DFT results

HfGeSi4N8 [Pm] (+2.25% uniaxial strain along [010], other dimensions held) was studied in HSE06@PBE, where its theoretical direct gap Eg,dir equals 4.251 eV.
Within PBEsol+D3(BJ), a 2D sheet of InGaSSe (uniaxially strained in-plane by +2.4%, normal to a shortest lattice vector) is found to have a theoretical direct gap Eg,dir of 1.242 eV.
Experiment gives unstrained CaO (phase not stated) a smallest direct gap of 6.93 eV (85 K, from exciton states). CaO [Fm3̄m] (in the SrO lattice) was studied in r2SCAN+D3(BJ), where its theoretical direct gap Eg,dir equals 3.887 eV.
Experimentally, unstrained CsCl (CsCl type, Pm-3m) has a band gap of 8.3 eV (mostly low-temperature values). Within B3PW91, alpha-CsCl [Pm-3m] (-0.75% biaxial strain in the (111) plane) is found to have a theoretical direct gap Eg,dir of 7.173 eV.